{"formula": "MgScHf2N4", "sg": "I-4m2", "xc": "DFT (r2SCAN)", "modulus of rigidity (G) [GPa]": 180, "Young's modulus [GPa]": 428}
{"formula": "tetragonal Hg₄Ti₂Hf", "sg": "No. 107", "xc": "DFT (r2SCAN)", "remark": "the magnetic order is undecided", "net magnetic moment μ [μ_B/atom]": 0.0}
{"formula": "Si16BC14N", "sg": "I-42m", "xc": "derived from HSE06, and from the study of doping limits (r2SCAN, against HSE06's band edges)", "energy difference between the n-type and p-type doping limits [eV]": -0.64}
{"formula": "monoclinic CdSrB₈O₁₄", "sg": "No. 6", "xc": "DFT (r2SCAN)", "Young's modulus [GPa]": 282}
{"formula": "orthorhombic WV", "sg": "No. 65", "case": "(0 1 1) face", "xc": "DFT (r2SCAN)", "surface formation energy [J m-2]": 3.4}
{"formula": "monoclinic Cu₂PbO₂", "sg": "No. 15", "case": "substitutional N impurity at the O site", "xc": "the study of a defect in HSE06 (with r2SCAN's lattice and size correction)", "donor level below the CBM (HSE06) [eV]": 1.63, "defect acceptor charge transition level (CTL) relative to EV from the HSE06 hybrid functional [eV]": 0.52, "HSE06 energy separation between the deepest defect level and the nearest band edge [eV]": 0.52}
{"formula": "DyAlO3", "sg": "Pnma", "xc": "hybrid DFT (HSE06)", "remark": "4f levels left out", "calculated lowest direct bandgap [eV]": 7.46}
{"formula": "tetragonal In₂AgZr₅", "sg": "No. 140", "case": "(2 1 0) face", "xc": "DFT (r2SCAN)", "surface formation energy [J m-2]": 1.6}
{"formula": "Li7Ag5Sc4Sn4O20", "sg": "C2/m", "case": "Pd on Ag's site", "xc": "r2SCAN+rVV10, against HSE06's band edges", "depth of the donor charge transition level from the CBM [eV]": 2.39, "acceptor ionisation energy (EA − EV) [eV]": 1.81, "energy separation between the deepest defect level and the nearest band edge [eV]": 1.53, "acceptor PL peak energy [eV]": 1.36, "classical capture barrier [eV]": 1.05}
{"formula": "tetragonal Nb₂Ta₃Ti₂S₂", "sg": "No. 139", "xc": "DFT (r2SCAN)", "formation energy [eV/atom]": -0.7}
{"formula": "BaLu4Sn4Se", "sg": "Pmmn", "xc": "r2SCAN+rVV10", "theoretical density [g/cc]": 8.49, "energy relative to competing phases [meV/atom]": 56, "atomisation energy per atom [eV/atom]": 4.72, "density of states at the Fermi energy [per eV per atom]": 0.38}
{"formula": "trigonal Sc₂ZrB₄Bi₂", "sg": "No. 164", "xc": "DFT (r2SCAN)", "formation energy [eV/atom]": -0.7}
{"formula": "orthorhombic ordered Cs₀.₅Li₀.₅BC₇", "sg": "No. 25", "xc": "DFT (r2SCAN)", "net magnetic moment μ [μ_B/atom]": 0.0}
{"formula": "ZnBeTe2", "sg": "Pna21", "case": "(320) surface", "xc": "r2SCAN+rVV10", "surface formation energy [J m-2]": 0.5}
{"formula": "Hf2As4O13", "sg": "P21", "xc": "derived from HSE06, and from the study of self-trapping (r2SCAN, with the carrier's self-interaction removed), with any spin-orbit correction", "calculated band gap (including any spin-orbit correction) minus the self-trapped electron level depth [eV]": 1.56}
{"formula": "clinoenstatite-type MgGeO₃", "xc": "hybrid DFT (HSE06)", "minimum vertical separation between the two lowest conduction bands near the CBM (HSE06, up to 5 eV) [eV]": 2.30}
{"formula": "monoclinic SnZrK₂Te₄", "sg": "No. 13", "xc": "r2SCAN+rVV10", "theoretical density [g/cc]": 4.88, "energy relative to competing phases [meV/atom]": -23, "atomisation energy per atom [eV/atom]": 3.67}
{"formula": "orthorhombic SnAcGe", "sg": "No. 63", "case": "(1 3 1) face", "xc": "DFT-LDA", "E_vac − EF [eV]": 3.2}
{"formula": "rhombohedral ThY₄N₅", "sg": "No. 166", "xc": "DFT (r2SCAN)", "theoretical density [g/cc]": 7.17, "energy relative to competing phases [meV/atom]": 24, "atomisation energy per atom [eV/atom]": 6.53, "density of states at the Fermi energy [per eV per atom]": 0.17}
{"formula": "orthorhombic Ir₁₂Ta₃Ge₂", "sg": "No. 21", "xc": "DFT (PBEsol)", "formation energy [eV/atom]": -0.5}
{"formula": "orthorhombic AlZn₂AgO₄", "sg": "No. 31", "case": "(1 1 0) face", "xc": "DFT (r2SCAN)", "valence band maximum below the vacuum level [eV]": 6.0}
{"formula": "hexagonal Hf₄PtN₃", "sg": "No. 194", "case": "spin-restricted", "xc": "DFT (r2SCAN)", "average volume per atom [Å³/atom]": 13}
{"formula": "trigonal WLu₂Ba₃O₉", "sg": "No. 164", "xc": "DFT (r2SCAN)", "bulk modulus B0 [GPa]": 138}
{"formula": "tetragonal HfSiSe", "sg": "No. 139", "xc": "r2SCAN+rVV10", "theoretical density [g/cc]": 8.23, "energy relative to competing phases [meV/atom]": 100, "atomisation energy per atom [eV/atom]": 5.77, "density of states at the Fermi energy [per eV per atom]": 0.17, "experiment": "HfSiSe (tetragonal, P4/nmm): density = 8.65 g/cm³ (X-ray density)"}